DFT results

GGA-PBE predicts that La2Co2AlAs in P4mm (+1.5% biaxial strain in the (001) plane) has a cell parameter a of 4.277 Å, a lattice constant c of 6.999 Å, a density ρ of 6.452 g/cc, an average nearest-neighbor distance ⟨dNN⟩ of 2.644 Å, a minimum first-shell coordination distance d_min of As of 2.453 Å and a longest center-to-vertex distance in the As coordination polyhedron of 2.453 Å.